First-principles data

| Crystal | Space group | Case | Functional | Remark | Result | measured |
|---|---|---|---|---|---|---|
| ScBi₂FeO₆ | R3 | Ti-on-Fe substitution, 1 in 4 | PBE | - | net spin moment of the cell 14 μB; largest spin moment on one atom 3.844 μB | - |
| Al₅P₄As | Imm2 | - | PBEsol | - | formation energy -0.5 eV/atom | - |
| SiO2 | - | (0001) film, about 7 Å thick | HSE06@PBE | - | calculated smallest direct gap 5.451 eV | - |
| (001) MgO surface | - | 17.0 Å film | PBE | - | surface energy 0.9 J/m2 | surface energy = 1.2 J/m² ((001) face, extrapolated to 0 K) |
| LiAlCo₄Se₈ | F-43m | neutral antisite Li on the Co sublattice, 28-atom cell, from the pure elements | MACE-MPA-0 (machine-learned potential) | - | formation energy -0.4 eV | - |
| InGaS₂ | R3m | - | PET-OMAD-S+D3(BJ) (machine-learned potential) | - | lowest optical phonon at the zone centre (negative if imaginary) 44.51 cm⁻¹ | - |
| Al₂AsP | P-4m2 | - | PBE0 | doubtful: it includes the strain energy of another functional's geometry | energy of mixing from AlAs and AlP in the F-43m structure 8.918 meV/atom | - |
| Cu₂FeSnS₄ | Fmm2 | Sb-on-Sn substitution, 1 in 4 | r2SCAN | doubtful: it includes the strain energy of another functional's geometry | substitution energy 1.2 eV | - |
| InGa₃Te₂Se₂ | P3m1 | - | HSE06 | doubtful: the step to a band edge, which was taken from another method's bands, may not hold here | calculated widest gap near the Fermi level 0.526 eV; calculated gap between filled and empty levels 0.526 eV | - |
| HfO2 | P42/nmc | (100) surface, 10.7 Å film | r2SCAN | doubtful: it includes the strain energy of another functional's geometry | surface energy 1.3 J/m2 | - |
| rock-salt PbSe | Fm-3m | neutral Se monovacancy, 32-atom cell, Se-rich | PBE | - | formation energy 2.2 eV | - |
| BiSbSeTe₂ | C2/m | free-standing 2D crystal, 2 layers | HSE06@PBE | - | calculated band gap 0.7 eV | - |
| MnNiTi₂O₆ | R3 | neutral antisite Ti on the Mn sublattice, 40-atom cell, from the pure elements | PBE | doubtful | formation energy -2.8 eV | - |
| In₂SiGeO₇ | Cm | - | PBEsol | - | transverse speed of sound in a polycrystal 3.116 km/s; elastic Debye temperature 448.3 K | - |
| α-SnS | Pnma | - | HSE06 | - | calculated band gap 1.4 eV | band gap = 1.1 eV (orthorhombic, approximate) |
| ilmenite-type ZnSnO3 | R-3 | (10-11) surface, 8.8 Å film | PBEsol | - | electron affinity 5.7 eV | - |